Crystal & Space group & Case & Theory & Result \\
\hline
CuNiAl12 & R-3 & -0.5% uniaxial strain along [11-20] & PBEsol & density of states within about 0.4 eV of the Fermi level 0.398 states/eV per atom; energy relative to the unstrained cell 0.153 meV/atom; uniaxial stress, positive in tension -0.691 GPa \\
Na2GeI4 & I4/mmm, No. 139 & - & PET-OMAD-S (machine-learned potential) & lowest optical phonon at the zone centre (negative if imaginary) -61.04 cm⁻¹ \\
K3SiF7 & P4/mbm, No. 127 & - & PBEsol & volume 14.7 Å³ per atom \\
Na3LuCl6 & R3, No. 146 & - & PET-OMat-S (machine-learned potential) & formation energy -2.18 eV per atom \\